{"compound": "substrate-free HfO2 film 3 cation layers thick, cut parallel to the (-111) plane of the monoclinic P21/c crystal", "system": "nothing adsorbed on either face", "method": "one-shot HSE06 on r²SCAN+rVV10 orbitals and geometries", "remark": "not checked against measurements", "surface energy (mean of both faces) [J/m2]": 1.1, "energy relative to the bulk monoclinic (P21/c) phase [meV per cation]": 513.2}
{"compound": "the gas-phase dissociation SiMe(vinyl) → SiMe + C2H3", "method": "r²SCAN-D4//ωB97X-D3(BJ)", "remark": "not checked against measurements", "bond dissociation energy at 0 K [eV]": 3.39}
{"compound": "NaCl-type HfC", "system": "r2SCAN-relaxed structure", "method": "r2SCAN", "ballistic conductance per area (across the (001) plane) [×10¹⁵ S/m²]": 0.250, "ballistic conductance per area (across the (110) plane) [×10¹⁵ S/m²]": 0.266, "ballistic conductance per area (across the (111) plane) [×10¹⁵ S/m²]": 0.279}
{"compound": "bare Cu(111) versus methylated amorphous SiO2 (SiOCH model) with 2.8 Si-CH3 per nm² and 1.4 OH per nm²", "system": "initial uptake of bis(cyclopentadienyl)ruthenium after the inhibitor bis(dimethylamino)dimethylsilane (100 Pa; a layer with a one-molecule gap in each cell wherever it stays, which leaves SiOCH with none), precursor pressure of 10 Pa", "method": "transition-state theory on r²SCAN+rVV10 (no better than guessing on published processes)", "remark": "this method missed its lab check on sticking probabilities; first steps on ideal surfaces, not a film's selectivity; one patch of a glass that a learned potential made; the slab may have a lower form; this approach missed its lab check on selectivity; uptake on Cu(111) may be too high; uptake on SiOCH may be too low", "log10 of the uptake rate on Cu(111) over that on SiOCH (150 °C)": 18.2, "log10 of the uptake rate on Cu(111) over that on SiOCH (250 °C)": 14.0, "log10 of the uptake rate on Cu(111) over that on SiOCH (350 °C)": 11.1}
{"compound": "the gas-phase dissociation SbHBr → SbH + Br", "method": "PBE0-D3(BJ)//ωB97X-D3(BJ)", "remark": "not checked against measurements", "bond dissociation energy at 0 K [eV]": 2.69}
{"compound": "reaction 2 Ni(acac)2(g) + 8 Al(CH3)2Cl(g) → Ni2Al3(s) + 4 Al(acac)Cl2(g) + Al(CH3)3(g) + 13 CH3(g)", "system": "acac: acetylacetonate", "method": "RPBE//rev-vdW-DF2", "remark": "this method missed its lab check, putting depositions too far uphill", "electronic reaction energy [eV]": 11.20, "reaction free energy with each gas at 1 bar (200 °C) [eV]": 5.65, "reaction free energy with each gas at 1 bar (300 °C) [eV]": 4.71, "reaction free energy with each gas at 1 bar (400 °C) [eV]": 3.79}
{"compound": "adsorbed CO on the Ni/Si-terminated (111) surface of NiSi", "system": "1.16 nm² of surface per periodic cell", "method": "r²SCAN+rVV10//rev-vdW-DF2", "remark": "not checked against measurements; the surface itself rearranges; at best metastable in rev-vdW-DF2; a forced packing, past saturation", "mean adsorption energy per adsorbate (negative if bound) (12.1 per nm²) [eV]": -0.67}
{"compound": "Ir(acac)(CO)2 adsorbed on Ir(111) precovered with 1.2 acac per nm²", "system": "1.61 nm² cell, acac: acetylacetonate", "method": "r²SCAN+rVV10//rev-vdW-DF2", "remark": "the same calculation in rev-vdW-DF2 missed its lab check on clean surfaces", "adsorption energy (negative if bound) [eV]": -3.32, "change in adsorption energy from the clean surface (positive if weaker) [eV]": 0.24}
{"compound": "reaction Rh(cod)(Cp)* → Rh(cyclo[CCH2CH2CHCHCH2CH2CH])(Cp)* + H* on Rh(211)", "system": "cod: 1,5-cyclooctadiene", "method": "RPBE//rev-vdW-DF2", "remark": "the reactant is unbound in this method, so this means little", "activation barrier from the adsorbed reactant [eV]": 0.36}
{"compound": "dissociation of TiHF3 into TiHF2 and F in the gas phase", "method": "B2GP-PLYP-D3(BJ)//ωB97X-D3(BJ)", "remark": "not checked against measurements", "bond dissociation energy at 0 K [eV]": 5.94}
{"compound": "TiCl4 adsorbed on fluorinated rutile TiO2(110), with 5.2 terminal F and 5.2 bridging F per nm²", "system": "coverage 0.87 per nm², intact", "method": "r²SCAN+rVV10", "remark": "not checked against measurements; depends on the slab's thickness; the surface is metastable, as it has a lower form", "adsorption energy (negative if bound) [eV]": -0.38}
{"compound": "amorphous In-Zn oxide (In:Zn = 1:5)", "system": "Zn atom (bonded to 4 O; 3.43 Å from the defect) at an O vacancy holding one H (charge -1; as H on metal; the missing O was bonded to 3 In; nearest metals In at 2.1 Å, In at 2.1 Å, In at 2.3 Å, In at 3.5 Å and Zn at 3.5 Å)", "method": "HSE06 on r²SCAN geometries", "remark": "such values missed their lab check; a learned potential made the glass; it may ionize in a larger cell; metals trap two of the electrons, and in HSE06 such forms are almost never as stable as charge +1", "quadrupole coupling C_Q of ⁶⁷Zn [MHz]": 29.9}
{"compound": "Ru", "space_group": "P63/mmc", "system": "Nb on Ru's site at the coherent twin boundary on (10-12)", "method": "RPBE on r²SCAN geometries", "remark": "not checked against measurements", "segregation energy (on the tighter site in the fault plane, negative if bound) [eV]": 0.103, "segregation energy (on the lowest site near the fault, negative if bound) [eV]": -0.550}
{"compound": "the reaction AlFI* → AlF* + I* on Al/Rh-terminated RhAl(110)", "method": "harmonic transition-state theory on RPBE//rev-vdW-DF2", "remark": "DFT didn't follow the whole path", "log10 of the backward rate constant in s⁻¹ (300 °C, per site at unit coverages)": 7.2}
{"compound": "SiH4 adsorbate on the Co/Si-terminated CoSi(100) facet", "method": "r²SCAN+rVV10//rev-vdW-DF2", "remark": "the same calculation in rev-vdW-DF2 missed its lab check; the slab's lower magnetic state isn't used", "adsorption energy (negative if bound) [eV]": -1.32}
{"compound": "bond-breaking step that turns adsorbed CHNH into adsorbed CNH plus hydrogen adatom on Al/Ni-terminated NiAl(110)", "method": "rev-vdW-DF2", "remark": "not checked against measurements", "reaction energy (each species adsorbed separately) [eV]": 0.25}
{"compound": "gaseous SnFBr2", "system": "name: dibromofluorotin", "method": "ωB97M-V without VV10//ωB97X-D3(BJ)", "remark": "not checked against measurements", "mean static electronic polarizability [Å³]": 12.9}
{"compound": "single Cr atom on freestanding monolayer h-BN with one N vacancy", "method": "rev-vdW-DF2 on r²SCAN+rVV10 geometries", "remark": "not checked against measurements", "barrier to pass through the sheet from where it lands (from above) [eV]": 2.59, "barrier to pass through the sheet from where it lands (from below) [eV]": 2.59}
{"compound": "one F atom replacing one O atom in a-In2O3", "system": "O site originally coordinated by four In atoms at 2.12, 2.13, 2.26 and 2.36 Å", "method": "DD-PBE0", "remark": "a learned potential made the glass; not checked against measurements; one site in one model", "transition level below conduction band (+1/-1) [eV]": -1.57}
{"compound": "W", "space_group": "No. 229", "system": "under negative hydrostatic pressure", "method": "r2SCAN", "remark": "past the first instability in r2SCAN", "strain energy (at 12% mean linear strain) [meV/atom]": 1434.0, "strain energy (at 14% mean linear strain) [meV/atom]": 1839.0, "strain energy (at 16% mean linear strain) [meV/atom]": 2264.4, "strain energy (at 18% mean linear strain) [meV/atom]": 2703.3, "strain energy (at 20% mean linear strain) [meV/atom]": 3150.0}
{"compound": "Mn-segregated Mo(001)/TiN(001) coincidence interface", "system": "A = 0.79 nm² per solute, coincidence lattice of 8:9 surface meshes, azimuthal rotation 45°, TiN strained by -0.7% and -0.7%", "method": "RPBE", "remark": "the same calculation in r2SCAN missed its lab check; an idealized interface, with no sites tried inside the TiN", "Rice-Wang change in the work of separation per solute atom (negative if embrittling) (solute on the TiN fracture surface) [eV]": 3.14}
{"compound": "β-Si3N4(0001) with 6.0 OH and 6.0 NH per nm²", "system": "tetrakis(dimethylamido)hafnium adsorbed, 1.50 nm² cell, gas at 10 Pa", "method": "transition-state theory on r²SCAN+rVV10", "remark": "not checked against measurements; the slab has a lower form", "log10 of the equilibrium fractional coverage by the intact molecule, ignoring reactions (250 °C)": -7.4}
{"compound": "zinc-blende BAs", "system": "Ta interstitial defect", "method": "r2SCAN", "Bader charge of the Ta atom (defect charge +2) [e]": 1.23, "Bader charge of the Ta atom (defect charge +1) [e]": 1.16, "Bader charge of the Ta atom (defect charge 0) [e]": 1.06, "Bader charge of the Ta atom (defect charge -1) [e]": 1.01}
{"compound": "Al substituting for Si at the coincidence interface of B20 CoSi(001) with O-terminated α-quartz SiO2(0001)", "system": "one solute atom per 1.54 nm², matched at 8:7 surface cells, rotated by 0°, SiO2 strained by 2.9% and 1.8%", "method": "RPBE", "remark": "the same calculation in r2SCAN missed its lab check; an idealized interface, with no sites tried inside the SiO2; the partner has distorted; the host has moments that may be an artifact; the interface was relaxed in a higher electronic state; the conductor would break within itself first; the fracture surfaces are metastable; the bare oxygen-rich face may have a lower form", "Rice-Wang change in the work of separation per solute atom (negative if embrittling) (solute on the CoSi fracture surface) [eV]": 0.52}